Calculated properties

Zn₂HgS₃ (110) in P2₁, thickness t = 7.6 Å by PBEsol => ionization potential 6.0 eV
Al₃Pt₄MgCa₂ in P-4m2 by r2SCAN => lattice constant a 4.174 Å, lattice constant c 10.82 Å
In3AlAs4 in I-42m, S substituting for As, 1 in 16 by HSE06 => substitution energy 0.4 eV
Pd₄Yb₃ in R-3, neutral He in an interstitial position, 28-atom cell, Pd-rich growth conditions by MACE-MPA-0 (machine-learned potential) => formation energy 0.2 eV
Cd₃MgSSe₃ (010) in Cm, thickness t = 8.5 Å by PBEsol => electron affinity 4.1 eV
Mo₂S₃Te in P2/m, 2D slab, number of layers: 2 by r²SCAN+D3(BJ) => electron affinity 3.7 eV
Bi2Se3 in P21/m by mBEEF (remark: doubtful: it includes the strain energy of another functional's geometry) => formation energy -0.3 eV/atom [measured: Bi2Se3 (R-3m): formation enthalpy -33.5 kcal/mol (298 K, high-temperature calorimetry)]
SnGe₃ (001) in Cmcm, 4.2 Å layer with hydrogen surface passivation by r²SCAN+SOC => ionization potential 5.0 eV
GaInYLa (110) in P4mm, thickness t = 5.2 Å by r²SCAN+SOC => density of states within about 0.2 eV of the Fermi level 0.842 states/eV per atom
Mg4PdZn2 in R-3m, In substituting for Mg (7-fold site), 1 in 16 by r2SCAN => lattice constant a 4.543 Å, lattice constant c 21.86 Å, mean distance from the doped site to its 7 nearest neighbours 2.795 Å, change in volume per atom 0.749 %
Hf2TiNbN4 in I-4m2, (100) surface, 11.0 Å film by PBEsol => surface energy 1.5 J/m2
AuAgIn4 in P4/mmm, (101) surface, 11.3 Å film by PET-MAD-S 1.6 (machine-learned potential) => surface energy 0.6 J/m2
Y₄Ge₂N in I4/mmm by r2SCAN => lattice constant a 4.575 Å, lattice constant c 15.27 Å
NiCa₂C₂ (010) in P-3m1, thickness t = 8.9 Å by HSE06 (remark: doubtful: it includes the strain energy of another functional's geometry) => surface energy 0.6 J/m2
HgSr₂AsSb (100) in Cmc2₁, thickness t = 4.6 Å by r²SCAN+D3(BJ) => electron affinity 3.0 eV
RbNaMg2Bi2 in P4mm, Li substituting for Mg, 1 in 8 by PBEsol => substitution energy 0.2 eV